Al Σ11(113) GB with H solute
functional: PBE
boundary energy: 0.076 J/m²
work of separation: 1.60 J/m²
segregation energy of the least bound solute: -0.267 eV
boundary expansion: 0.302 Å

Ag Σ11(113) GB with Zr solute
functional: VASP (PBEsol)
boundary energy: 0.222 J/m²
work of separation: 2.20 J/m²
segregation energy of the least bound solute: -0.076 eV
boundary expansion: 0.586 Å

titanium Σ7(21-30) grain boundary co-doped with calcium and nickel
functional: VASP (PBEsol)
boundary energy: -0.323 J/m²
segregation energy: -0.955 eV per solute
boundary expansion: 1.33 Å

Ag Σ5(310) STGB with Be–C co-segregation
functional: VASP (PBEsol)
boundary energy: -0.692 J/m²
work of separation: 1.89 J/m²
boundary expansion: 0.841 Å